Within GW (G0W0@HSE06), Rb2CaMgSb2 (P-4m2) is found to have a calculated widest gap near the Fermi level of 2.066 eV and a calculated gap between filled and empty levels of 2.066 eV.

Within optB88-vdW, Ba3YSb3 (C2/c) is found to have a calculated widest gap near the Fermi level of 0.377 eV and a calculated gap between filled and empty levels of 0.377 eV.

Within GW (G0W0@r2SCAN), MgHg3Se2Te2 (Cmm2) is found to have a calculated widest gap near the Fermi level of 0.414 eV and a calculated gap between filled and empty levels of 0.414 eV.

Rb2ScInCl6 (R-3) was studied in r2SCAN, where its calculated widest gap near the Fermi level equals 2.969 eV and its calculated gap between filled and empty levels equals 2.969 eV.

Within HSE06, Si substituting for Zn in ZnTe (P6422) (8.33% Si) is found to have a calculated widest gap near the Fermi level of 1.008 eV and a calculated gap between filled and empty levels of 1.008 eV. As measured, undoped ZnTe (sphalerite, F-43m) has a band gap of 2.2 eV.

Within LDA, a B dopant on an Al site (BAl) in In3Ga3Al2N8 (C222) (doped with 25% boron) is found to have a calculated widest gap near the Fermi level of 1.090 eV and a calculated gap between filled and empty levels of 1.090 eV.

Cd2GeAs4 (Pnma) was studied in HSE06, where its calculated widest gap near the Fermi level equals 0.664 eV and its calculated gap between filled and empty levels equals 0.664 eV.

Within PBEsol, a C dopant on a N site (CN) (next to 2 Ga and 2 In) in In3Ga2AlN6 (P2) (1 of 12 replaced) (remark: doubtful: it relaxed to a cell whose proportions differ from the given one's by over 8%) is found to have a calculated widest gap near the Fermi level of 0.487 eV and a calculated gap between filled and empty levels of 0.000 eV.